{"compound": "gas-phase ion-pair formation e⁻ + ZrCl3(OiPr) → ZrCl2(OiPr)⁺ + Cl⁻ + e⁻", "method": "r²SCAN-D4//ωB97X-D3(BJ)", "remark": "not checked against measurements", "thermochemical threshold energy at 0 K [eV]": 8.38}
{"compound": "SFCl⁺ formation from gas-phase SF2Cl (e⁻ + SF2Cl → SFCl⁺ + F + 2e⁻)", "method": "CCSD(T)//ωB97X-D3(BJ)", "remark": "not checked against measurements", "thermochemical threshold energy at 0 K [eV]": 11.71}
{"compound": "OH⁻ formation from gaseous H3PO4 by electron-induced ion-pair dissociation, leaving PO(OH)2⁺", "system": "parent molecule: phosphoric acid", "method": "PBE0-D3(BJ)//ωB97X-D3(BJ)", "remark": "not checked against measurements", "thermochemical threshold energy at 0 K [eV]": 11.56}
{"compound": "gas-phase dissociative ionization e⁻ + ZnCl2(py) → ZnCl2 + pyridine⁺ + 2 e⁻", "system": "py: pyridine", "method": "PBE0-D3(BJ)//ωB97X-D3(BJ)", "remark": "not checked against measurements", "thermochemical threshold energy at 0 K [eV]": 10.05}